Pd2Ge (space group P63/mmc) by DFT-r2SCAN -> density 10.56 g/cm³, mean distance to the nearest neighbour 2.590 Å, lattice constant a 4.283 Å, lattice constant c 5.650 Å, mean distance from the Ge site to its 11 nearest neighbours 2.741 Å [experimental value: Pd2Ge (Fe2P type, P-62m): density = 10.69 g/cm³ (X-ray density)]